Computed values

Q: What does DFT-PBEsol give for a (11-20) surface slab of Pt2NiAg (about 8 Å thick, with Cu for the outermost Ag)?
A: The net magnetization is 0.35 μ_B/atom.

Task: estimate the r2SCAN+SOC result for a neutral Cu vacancy (site 1 of 3) in Ba2Cu4SnSb3 (P-4m2) (30-atom cell, from the pure elements) (remark: doubtful: it includes the strain energy of another functional's geometry).
Answer: E_f 0.18 eV

Q: What does rev-vdW-DF2 give for Se substituting for Sb in In7As5Sb2 (C2/m) (1 in 4) (remark: doubtful: it includes the strain energy of another functional's geometry)?
A: The energy of substitution is -1.29 eV.

Q: What does DFT-PBEsol give for Au_Ni in monoclinic WNi4 (C2/m) (1 in 24)?
A: The energy of substitution is 0.75 eV.